Calculations on the formation of Sc(OH)2(NH2)(H2O) and ScF(OH)2(H2O) from HF and Sc(OH)2(NHSc(OH)2(H2O))(H2O) in aqueous solution (pure water as a continuum only, non-dissociated solutes at 1 mol/L) with ωB97M-V/SMD//B3LYP-D4 (remark: checked against only a few measurements; the continuum hydrates HF too weakly) yield a Δ_rG(25 °C) of -114.1 kJ/mol and an electronic energy of reaction of -104.5 kJ/mol. Calculations on the reaction HF + P(O)(OH)2(OP(O)(OH)2) → P(O)F(OH)2 + H3PO4 in aqueous solution (pure water as a continuum only, non-dissociated solutes at 1 mol/L) with DLPNO-CCSD(T)/CBS//B3LYP-D4 plus ωB97M-V/SMD solvation (remark: checked against only a few measurements; the continuum hydrates HF too weakly) yield a Δ_rG(25 °C) of -33.8 kJ/mol. Calculations on the aqueous reaction SiF3(SiH3) + H2O → SiF3(OH) + SiH4 (undissociated molecules at 1 mol/L in pure water, no explicit solvent) with ωB97M-V/SMD//B3LYP-D4 (remark: checked against only a few measurements) yield a Δ_rG(25 °C) of -119.7 kJ/mol and an electronic energy of reaction of -105.2 kJ/mol. Calculations on the aqueous reaction HCl + In(OH)2(OIn(OH)2(H2O))(H2O) → InCl(OH)2(H2O) + In(OH)3(H2O) (undissociated molecules at 1 mol/L in pure water, no explicit solvent) with ωB97M-V/C-PCM//B3LYP-D4 (remark: checked against only a few measurements) yield a Δ_rG(25 °C) of -49.1 kJ/mol. Calculations on the aqueous-phase reaction between Si(OH)2(CH3)(OSiH3) and H2O forming Si(OH)3(CH3) and SiH3(OH) (pure water as a continuum only, non-dissociated solutes at 1 mol/L) with DLPNO-CCSD(T)/CBS//B3LYP-D4 plus ωB97M-V/SMD solvation (remark: checked against only a few measurements) yield a Δ_rG(25 °C) of 6.9 kJ/mol. With LC-ωPBE-D3(BJ)/SMD//B3LYP-D4, we obtain for the aqueous-phase reaction between HF and SiF3(OSiH3) forming SiF4 and SiH3(OH) (pure water as a continuum only, non-dissociated solutes at 1 mol/L) (remark: checked against only a few measurements; the continuum hydrates HF too weakly) a Δ_rG(25 °C) of -5.9 kJ/mol. Calculations on the formation of In(OH)2(NH2)(H2O) and InFCl(OH)(H2O) from HCl and In(OH)2(NHInF(OH)(H2O))(H2O) in aqueous solution (pure water as a continuum only, non-dissociated solutes at 1 mol/L) with DLPNO-CCSD(T)/CBS//B3LYP-D4 plus ωB97M-V/SMD solvation (remark: checked against only a few measurements) yield a Δ_rG(25 °C) of -78.5 kJ/mol. With DLPNO-CCSD(T)/CBS//B3LYP-D4 plus ωB97M-V/SMD solvation, we obtain for the aqueous-phase reaction between HF and Si(OH)2(OSiH3)(CH2CH2CH2NH2) forming SiF(OH)2(CH2CH2CH2NH2) and SiH3(OH) (pure water as a continuum only, non-dissociated solutes at 1 mol/L) (remark: checked against only a few measurements; the continuum hydrates HF too weakly) a Δ_rG(25 °C) of -24.0 kJ/mol. Calculations on the aqueous-phase reaction between S(O)2(OH)(OOH) and GeH2(GeH3)2 forming H2SO4 and GeH(OH)(GeH3)2 (pure water as a continuum only, non-dissociated solutes at 1 mol/L) with r2SCAN-D4/SMD//B3LYP-D4 (remark: checked against only a few measurements) yield a Δ_rG(25 °C) of -362.7 kJ/mol. Calculations on the aqueous reaction CH3C(O)OOH + H16OSi10 (SMILES O[Si]12[SiH2][SiH]3[SiH2][SiH]([SiH2][SiH]([SiH2]3)[SiH2]1)[SiH2]2) → CH3COOH + H16O2Si10 (SMILES O[Si]12O[SiH2][SiH]3[SiH2][SiH]([SiH2][SiH]([SiH2]3)[SiH2]1)[SiH2]2) (pure water as a continuum only, non-dissociated solutes at 1 mol/L) with LC-ωPBE-D3(BJ)/SMD//B3LYP-D4 (remark: checked against only a few measurements) yield a Δ_rG(25 °C) of -492.4 kJ/mol. With ωB97M-V/C-PCM//B3LYP-D4, we obtain for the formation of Zn(OH)(OOH)(H2O)2 and In(OH)3(H2O) from H2O2 and Zn(OH)(OIn(OH)2(H2O))(H2O)2 in aqueous solution (pure water as a continuum only, non-dissociated solutes at 1 mol/L) (remark: checked against only a few measurements) a Δ_rG(25 °C) of 79.6 kJ/mol. With ωB97M-V/SMD//B3LYP-D4, we obtain for the aqueous reaction H3PO4 + Si(OH)(OSiH3)(NHSiH3)2 → Si(OH)(NHSiH3)2(OP(O)(OH)2) + SiH3(OH) (undissociated molecules at 1 mol/L in pure water, no explicit solvent) (remark: checked against only a few measurements) a Δ_rG(25 °C) of 4.5 kJ/mol and an electronic energy of reaction of 0.3 kJ/mol. With ωB97M-V/SMD//B3LYP-D4, we obtain for the aqueous-phase reaction between HCl and Si(OH)3(OHfF3) forming Si(OH)4 and HfF3Cl (pure water as a continuum only, non-dissociated solutes at 1 mol/L) (remark: checked against only a few measurements) a Δ_rG(25 °C) of -8.5 kJ/mol and an electronic energy of reaction of -3.5 kJ/mol. With ωB97M-V/C-PCM//B3LYP-D4, we obtain for the aqueous reaction HF + Si(OH)3(OSi(OH)2(NHSiH3)) → SiH3(NH2) + Si(OH)3(OSiF(OH)2) (pure water as a continuum only, non-dissociated solutes at 1 mol/L) (remark: checked against only a few measurements) a Δ_rG(25 °C) of -72.2 kJ/mol. With LC-ωPBE-D3(BJ)/SMD//B3LYP-D4, we obtain for the aqueous reaction HF + H6O9Si3 (SMILES O[Si]1(O)O[Si](O)(O)O[Si](O)(O)O1) → Si(OH)3(OSi(OH)2(OSiF(OH)2)) (pure water as a continuum only, non-dissociated solutes at 1 mol/L) (remark: checked against only a few measurements; the continuum hydrates HF too weakly) a Δ_rG(25 °C) of -12.3 kJ/mol. Calculations on the aqueous-phase reaction between CH3C(O)OOH and Ge(SiH3)(OSiH3)3 forming CH3COOH and Ge(OSiH3)4 (pure water as a continuum only, non-dissociated solutes at 1 mol/L) with r2SCAN-D4/SMD//B3LYP-D4 (remark: checked against only a few measurements) yield a Δ_rG(25 °C) of -419.9 kJ/mol.